Computed values

When the point defect Cr_i in nickel monosilicide (Pnma, No. 62) is calculated with DFT (r2SCAN) (remark: not checked against measurements; it pushes an atom of Ni off its site), the solution energy of Cr relative to bulk Cr is 1.96 eV. When the point defect La_Nb in diniobium nitride (P-31m, No. 162) (rich limits set by the pure elements or spontaneous vacancies, ignoring other compounds) is calculated with PBEsol on r²SCAN geometries (remark: not checked against measurements), the solution energy of La under Nb-rich conditions, relative to bulk La is 2.71 eV and the solution energy of La under N-rich conditions, relative to bulk La is 1.10 eV. We ran RPBE on rescaled r²SCAN geometries on hydrogen trapped by the nitrogen vacancy in Nb4N3 (I4/mmm, No. 139) (the lowest of the inequivalent N sites, H next to 6 Nb, including the vacancy's formation, H taken from H2 gas, removed N referred to the pure element) (remark: not checked against measurements; a site further from the vacancy may bind it more) and found that its solution energy without ZPE correction is 1.48 eV and its solution energy E_sol with r²SCAN ZPE is 1.52 eV. When the point defect Ca_Ni in trinickel silicide (Pm-3m, No. 221) (rich limits set by the pure elements or spontaneous vacancies, ignoring other compounds) is calculated with DFT (r2SCAN) (remark: not checked against measurements), the solution energy of Ca under Ni-rich conditions, relative to bulk Ca is 3.28 eV and the solution energy of Ca under Si-rich conditions, relative to bulk Ca is 2.70 eV. We ran optB86b-vdW on r²SCAN geometries on the point defect In_W in ditungsten carbide (P-31m, No. 162) (remark: not checked against measurements) and found that its heat of solution of indium (references: bulk In and bulk W) is 2.84 eV. When an excess Sn atom dissolved in porous OSG (SiCOH) at two methyl groups per three Si (charge +2, Fermi level at mid-gap, mean over cells' lowest sites) is calculated with DD-PBE0 on r²SCAN geometries (remark: not checked against measurements; the glass is a bond-switching model), the incorporation energy relative to an isolated Sn atom is -0.37 eV. We ran DFT (r2SCAN) on interstitial Ni in RhSi (Pnma) (remark: not checked against measurements) and found that its solution energy of Ni relative to bulk Ni is 1.30 eV. When an extra Ir atom in amorphous ZrSiO4 (charge +3, Fermi level at mid-gap, mean over cells' lowest sites) is calculated with r²SCAN+rVV10 on r²SCAN geometries (remark: not checked against measurements; a learned potential made the glass), the solution energy relative to bulk Ir is 4.06 eV and the incorporation energy relative to an isolated Ir atom is -3.51 eV. We ran DFT (r2SCAN) on the point defect Os_i in vanadium nitride (P-6m2, No. 187) (remark: not checked against measurements; it pushes an atom of V off its site) and found that its solution energy of Os relative to bulk Os is 13.17 eV. We ran optB86b-vdW on r²SCAN geometries on the point defect La_Mo in AlMo3 (Pm-3n, No. 223) (remark: not checked against measurements) and found that its heat of solution of lanthanum (references: bulk La and bulk Mo) is 3.68 eV. We ran r²SCAN on r²SCAN+rVV10 geometries on one Ar atom in InGaZnO4 in the amorphous state (at one cell's lowest site, centred 1.12 Å from the nearest atom of the undisturbed glass, closest contact Ar to O 2.69 Å) (remark: not checked against measurements; a learned potential made the glass; bonds of the glass change) and found that its binding energy of the dissolved species in the host (free gas as zero, negative if bound) is 1.65 eV. We ran PBEsol on r²SCAN geometries on Ni on Ta's site in Ta2AlC (P63/mmc) (remark: not checked against measurements) and found that its heat of solution of nickel (references: bulk Ni and bulk Ta) is 2.24 eV. We ran optB86b-vdW on r²SCAN geometries on the point defect Be_B in zirconium diboride (P6/mmm, No. 191) (remark: not checked against measurements; may not be converged with the cell's size) and found that its heat of solution of beryllium (references: bulk Be and bulk B) is 0.89 eV. When an added Pd atom in a-TiN (relaxed from the largest voids, mean over sites) is calculated with RPBE on r²SCAN geometries (remark: not checked against measurements; a learned potential made the glass; the glass settled further at some sites), the solution energy relative to bulk Pd is 0.25 eV. We ran HSE06 on r²SCAN geometries on an added Pd atom in a-HfO2 (charge +1, Fermi level at mid-gap, mean over cells' lowest sites) (remark: not checked against measurements; a learned potential made the glass; the glass settled further in some cells) and found that its incorporation energy relative to an isolated Pd atom is -1.48 eV. When iodine trapped by the silicon vacancy in cobalt monosilicide (P213, No. 198) (I next to 7 Co and 6 Si, including the vacancy's formation, I taken from HI with release of H2, removed Si referred to the pure element) is calculated with DFT (r2SCAN) (remark: not checked against measurements), the solution energy without ZPE correction is 6.48 eV and the dissolution energy including zero-point vibrational energy is 6.51 eV.